When the Co monomer at an A step (square microfacet) on Al(111) is calculated with transition-state theory on r2SCAN+rVV10 (remark: this method missed its lab check on barriers; the adatom is metastable, as it's lower once it enters or rearranges the surface), the per-path rate constant for interlayer hopping down the step at 25 °C is 400 s⁻¹, the per-path rate constant for interlayer hopping down the step at 100 °C is 39000 s⁻¹, the per-path rate constant for interlayer hopping down the step at 250 °C is 7.3e+06 s⁻¹ and the per-path rate constant for interlayer hopping down the step at 400 °C is 1.3e+08 s⁻¹. We ran HSE06 + one-dimensional multiphonon theory on C in an interstitial position in α-aluminium oxide (space group R-3c) (net spin 1 μB at charge +1 and 0 μB at charge 0, in a metastable form at charge 0) (remark: one charge is never the lowest (negative U); one vibration describes it poorly; depends on where the coupling is taken; such values missed their lab check badly, and real capture can be far faster) and found that its hole capture cross-section σ_p at 300 K via direct multiphonon emission, defect charge q = 0 before capture is 4.3e-23 cm², its hole capture cross-section σ_p at 150 K via direct multiphonon emission, defect charge q = 0 before capture is 4.1e-23 cm², its hole capture cross-section σ_p at 450 K via direct multiphonon emission, defect charge q = 0 before capture is 8.8e-23 cm², its hole trapping coefficient at 300 K via direct multiphonon emission, trap charge state 0 prior to capture is 3.4e-16 cm³/s and its local Arrhenius activation energy of the cross-section for capturing a hole at charge 0, near 300 K is 0.02 eV. We ran rev-vdW-DF2//r2SCAN+rVV10 on the reaction H(surface) + HI(g) → I(surface) + H2(g) on Si(100)-(2×1):H (one H on each dimer atom) with 5.1 H per nm² replaced by I (1.18 nm² cell) (remark: r2SCAN+rVV10 missed its lab check on metals) and found that its mean energy of reaction for building up this coverage from zero is -0.89 eV and its average reaction energy from 3.4 per nm² to this coverage is -0.74 eV. We ran HSE06 on r2SCAN geometries on an In atom (with a share of the trapped electrons; neighbours O at 2.14, 2.14 and 2.18 Å; nearest metal In at 2.96 Å; 1.87 Å from the defect) at an O vacancy (charge 0; the missing O was bonded to 3 In; nearest metals In at 1.9 Å, In at 2.0 Å, In at 3.0 Å, Zn at 3.3 Å and In at 3.6 Å) in low-density amorphous InGaZnO4 (4.75 g/cm³) (remark: such values missed their lab check, which had only other elements; a learned potential made the glass) and found that its ¹¹⁵In nuclear quadrupole coupling constant (C_Q) is 129 MHz and its asymmetry parameter η of the electric field gradient tensor is 0.74.